Computed values

1. CaNbSbO<sub>6</sub> [P-31c]: r²SCAN rms displacement at 298 K (O, c) 0.091 Å, rms displacement at 298 K (O, perpendicular to c) 0.087 Å
2. Tl<sub>2</sub>PaBr<sub>6</sub> [P2<sub>1</sub>/c]: r²SCAN+rVV10 rms displacement at 298 K (Br, a) 0.202 Å, rms displacement at 298 K (Br, b) 0.204 Å, rms displacement at 298 K (Br, c) 0.191 Å
3. BaTeF<sub>6</sub> [Fdd2]: r²SCAN rms displacement at 298 K (F, a) 0.179 Å, rms displacement at 298 K (F, b) 0.190 Å, rms displacement at 298 K (F, c) 0.162 Å
4. InAlO<sub>3</sub> [R-3]: r²SCAN rms displacement at 298 K (In, c) 0.062 Å, rms displacement at 298 K (In, perpendicular to c) 0.060 Å, rms displacement at 298 K (Al, c) 0.062 Å, rms displacement at 298 K (Al, perpendicular to c) 0.059 Å, rms displacement at 298 K (O, c) 0.070 Å, rms displacement at 298 K (O, perpendicular to c) 0.065 Å